Calculated properties

| compound | symmetry | case | method | result |
|---|---|---|---|---|
| MgBeZnSe3 | P3m1 | +1.2% shear strain between [1-100] and [0001] | DFT-PBEsol | total energy per atom referenced to zero strain 0.166 meV per atom; shear stress 0.203 GPa |
| alpha-TiPt | - | -1% biaxial strain parallel to (001) | MACE-MPA-0 (machine-learned potential) | lowest ω_opt(Γ) (< 0 if imaginary) 65.35 cm⁻¹ |
| Ba2Ru4Ge2AsP | Amm2 | - | DFT-HSE06 | polycrystalline shear wave velocity 2.746 km/s; Debye temperature (elastic) 329.1 K |
| ordered FeAl₁.₅Ga₀.₅ | No. 5 | +1% biaxial strain parallel to (001) | DFT-r2SCAN | longest Ga–X distance (X = first-shell neighbor) 2.721 Å; out-of-plane strain normal to (001) -0.470 % |